First-principles data

We ran r²SCAN on a (010) slab of Hf2YCa3As6 [C2/m] (slab thickness = 11.9 Å) and found that its mean distance to the nearest neighbour is 2.716 Å, its distance between the film's outermost nuclei is 10.55 Å and its shortest distance between two atoms is 2.555 Å.
We ran PBEsol on a (010) slab of ZrSc5N6 [C2/m] (slab thickness = 4.8 Å) and found that its mean distance to the nearest neighbour is 2.181 Å, its distance between the film's outermost nuclei is 3.004 Å and its shortest distance between two atoms is 2.176 Å.
When a thin (110)-oriented layer of SnPd2Er (thickness ~9 Å, La replacing the outermost Er atoms) is calculated with PBEsol, the mean distance to the nearest neighbour is 2.783 Å, the height between the outermost atoms is 8.138 Å and the distance from a replaced site to the nearest atom of the rest of the film is 2.906 Å.
When a (110) slab of SrSb2 [P21/m] (slab thickness = 12.7 Å) is calculated with r²SCAN, the mean distance to the nearest neighbour is 3.004 Å, the distance between the film's outermost nuclei is 11.72 Å and the shortest distance between two atoms is 2.806 Å.